Calculated properties

Crystal, Space group, Case, Theory, Remark, Result, experiment
V4ON3, No. 221, -, PBEsol, doubtful: it includes the strain energy of another functional's geometry, "E_mix (ref. VO and VN, both Fm-3m) -11.87 meV per atom", -
In-Al compound InAl5, No. 12, "(010) surface, slab thickness = 4.5 Å", PBE, -, average nearest-neighbour interatomic distance 2.946 Å; film thickness t from the outermost nuclear positions 3.002 Å; minimum interatomic distance 2.945 Å, -
strontium tin phosphide SrSnP, No. 129, "(100) surface, slab thickness = 6.5 Å", PBEsol, -, average nearest-neighbour interatomic distance 2.620 Å; film thickness t from the outermost nuclear positions 4.293 Å; minimum interatomic distance 2.418 Å, -
CdCl2-type cadmium bromide, -, -, PBE+D3, -, calculated smallest valence-to-conduction band gap at the same k-point 2.902 eV, band gap 4.47 eV